DFT results

DFT-PBE run on NaSr2InSn2 (Pmc21), no spin finished: density = 4.79 g/cm³, cohesive energy = 2.67 eV/atom, states at Fermi level = 0.21 per eV per atom